DFT results

| formula | space group | system | functional | N(E) within ~0.2 eV of E<sub>F</sub> [states/eV per atom] | Drude plasma energy ħω_p averaged over directions [eV] | ab-plane unscreened plasma frequency [eV] | intraband plasma frequency ω<sub>p</sub> (E ∥ c) [eV] | direction-averaged ρλ [10⁻¹⁶ Ω m²] | product of resistivity and electron mean free path in the ab plane [10⁻¹⁶ Ω m²] |
|---|---|---|---|---|---|---|---|---|---|
| Nb2Si | P63/mmc | on the lattice of Hf2Si | PBEsol | 0.931 | 4.463 | 4.497 | 4.394 | 10.20 | 9.181 |